Sr2Cu2SnGe3 (strontium copper tin germanide) in Amm2 by DFT (r2SCAN) -> theoretical band gap 0.00 eV